DFT results

With RPBE, we obtain for an atomically thin sheet of Cd$_{2}$SbPS$_{6}$ (remark: doubtful) an ionization potential of 6.05 eV.